DFT results

BEEF-vdW gives In7P2As2Sb3 [R3m, rhombohedral] (remark: doubtful: it includes the strain energy of another functional's geometry) a formation energy of -0.1 eV/atom.
DFT-PBEsol gives BeHg3S4 [P-43m, cubic] an electron effective mass of 0.08 m_e.
DFT-PBEsol predicts that AlIrZn2 [I-4m2] has a density of states within about 0.2 eV of the Fermi level of 0.306 states/eV per atom, a mean Fermi velocity of 5.990 10⁵ m/s, a shear modulus (Hill average) of 80.10 GPa, a Young's modulus (Hill average) of 208.0 GPa, an elastic constant C11 of 241.4 GPa and an elastic constant C12 of 156.5 GPa.
DFT-PBEsol predicts that Hf6Nb2WIn3 [Cmmm, orthorhombic] has a lowest optical phonon at the zone centre (negative if imaginary) of 58.77 cm⁻¹.